Computed values

1. BaIrO6Ti (P312), at 600 K: r2SCAN heat-carrier mean free path (median) 7.5 nm, median speed of heat-carrying phonons 2.5 km/s, median phonon lifetime (heat-carrying modes) 3.2 ps
2. BrLi6O5P (F-43m): r2SCAN highest polar LO phonon frequency 1084 cm⁻¹
3. NiO9Sr3Ta2 (P-3m1): r2SCAN+U and HSE06 highest polar LO phonon frequency 878 cm⁻¹
4. Hg2Cd2ZnTe5 (I-4m2): r2SCAN + SOC (remark: The undoped crystal's own electrons and holes change the coefficient by 10 μV/K or more up to 10¹⁹ per cm³ at 600 K and up to 10¹⁹ at 900 K, and the second set's often at heavier doping and lower temperature too. Those values, of which some even have their sign reversed, hang on the gap, and on giving electrons and holes the same relaxation time. r2SCAN usually makes a gap too narrow. HSE06 gives these bands a gap of 0.60 eV) intrinsic a-axis thermopower at 300 K -356 uV/K, intrinsic a-axis thermopower at 600 K -182 uV/K, intrinsic a-axis thermopower at 900 K -125 uV/K, thermopower S (undoped, c direction, 300 K) -372 uV/K, thermopower S (undoped, c direction, 600 K) -212 uV/K, thermopower S (undoped, c direction, 900 K) -171 uV/K
5. Ba3P3N7 (P2/c), at 600 K: r2SCAN median heat-carrier speed in the least thermally conductive direction 1.9 km/s, median τ of heat-carrying phonons along the direction of lowest κ 15 ps
6. SmOF (Pnma): r2SCAN highest polar LO phonon frequency 600 cm⁻¹
7. ε-InSe (P-6m2), electrons: HSE06 + SOC S at carrier concentration 1e+18 cm⁻³ and T = 600 K -321 uV/K, S at carrier concentration 1e+19 cm⁻³ and T = 600 K -144 uV/K, S at carrier concentration 1e+20 cm⁻³ and T = 600 K -45 uV/K
8. Al12Mn (Im-3): r2SCAN average phonon frequency of the Mn atoms 218 cm⁻¹, average phonon frequency of the Al atoms 243 cm⁻¹